hexagonal Y2GeC [P63/mmc, No. 194]
functional: HSE06 hybrid DFT
computed band gap: 0.00 eV

monoclinic MnSrCl4 [P2/m, No. 10]
functional: HSE06 hybrid DFT
computed band gap: 4.95 eV

tetragonal SnHfZn3O7 [I4mm, No. 107]
functional: r2SCAN meta-GGA
computed band gap: 0.00 eV

monoclinic TaF3Br [C2/m, No. 12]
functional: TASK
computed band gap: 2.53 eV

monoclinic In2ZnAg2S5 [Cm, No. 8]
functional: evGW0@r2SCAN
computed band gap: 1.27 eV

monoclinic SnTiZrPb3O9 [Cm, No. 8], (010) biaxial strain, ε = -1.5%
functional: HSE06 hybrid DFT
computed band gap: 3.64 eV

HfZr2VN4 [Cm]
functional: r2SCAN meta-GGA
computed band gap: 0.00 eV

monoclinic Zr2HfS2Te4 [Cm, No. 8], biaxially strained by +2.4% in the (001) plane, cell otherwise fixed
functional: HSE06+D3(BJ)
computed band gap: 0.49 eV

monoclinic C4H14Cl2CoN2O6 [P21/c, No. 14]
functional: HISS
computed band gap: 6.33 eV

hexagonal Sn3Pd2 [P63/mmc, No. 194]
functional: v2-sregTM
computed band gap: 0.00 eV

rhombohedral Fe3Cr3Ge2 [R32, No. 155]
functional: r2SCAN meta-GGA
computed band gap: 0.00 eV

tetragonal Ti3Ca4O10 [I4/mmm, No. 139]
functional: HSE06 hybrid DFT
computed band gap: 3.37 eV